We ran LDA on TiV2C2 (R-3m, no. 166) and found that its magnetic moment per atom is 0.00 μB/atom.

We ran r2SCAN on Sc2Os (Pnma, no. 62) and found that its formation energy is -0.34 eV/atom.